Simulation summary

| compound | space group | case | theory | adsorption energy E_ads of OH calculated using HSE06 with the D4 dispersion correction [eV] |
|---|---|---|---|---|
| (001)-oriented scheelite ZrGeO4 surface | - | - | the study of adsorption in HSE06+D4 (starting from r²SCAN's structures) | 1.96 |
| BaCd2O3 | Pmmn | (110) surface, slab: large | the study of adsorption in HSE06+D4 (starting from r²SCAN's structures) | 1.31 |
| (111)-oriented cubic La1 O6 Y3 surface | Ia-3, no. 206 | - | the study of adsorption in HSE06+D4 (starting from r²SCAN's structures) | 1.01 |
| (10-14)-oriented rhombohedral B2 Ba1 O6 Pb1 surface | R-3, no. 148 | - | the study of adsorption in HSE06+D4 (starting from r²SCAN's structures) | 1.669 |
| (001)-oriented orthorhombic Ba1 O6 V2 surface | C222, no. 21 | - | the study of adsorption in HSE06+D4 (starting from r²SCAN's structures) | 2.15 |
| (010)-oriented orthorhombic Fe1 Na1 O4 Sn1 surface | Pmc2_1, no. 26 | - | the study of adsorption in HSE06+D4 (starting from r²SCAN's structures) | 1.38 |
| (101)-oriented orthorhombic Ag1 Mg1 O4 V1 surface | Pnma, no. 62 | - | the study of adsorption in HSE06+D4 (starting from r²SCAN's structures) | 1.16 |
| (010)-oriented triclinic ordered In0.5Ga1.5O3 surface | P-1, no. 2 | - | the study of adsorption in HSE06+D4 (starting from r²SCAN's structures) | 2.33 |